Computed values

* Ba4SiGe3N8 (space group P-4, no. 81): PBEsol+D3(BJ) (remark: doubtful: it includes the strain energy of another functional's geometry) enthalpy of formation -0.82 eV per atom